Simulation summary

Within r2SCAN ΔSCF, an O atom (neighbours Ga at 1.84 Å (which has 4 O), Ga at 1.86 Å (4 O), Zn at 2.07 Å (5 O); H at 2.27 Å; 2.27 Å from the defect) at interstitial H (charge -1; as H on metal; nearest metals In at 1.8 Å, Ga at 1.9 Å, Ga at 2.5 Å, Ga at 2.8 Å and In at 3.8 Å) in InGaZnO<sub>4</sub> (amorphous, quench rate = 3 K/ps) (remark: not checked against measurements; a learned potential made the glass; usually not the lowest form at this charge; includes a lasting rearrangement of the glass; without the cell's charged background, about 0.2 eV higher per unit of positive charge) is found to have a core-level O 1s binding-energy shift (relative to its element's mean in the defect-free film) of -0.09 eV.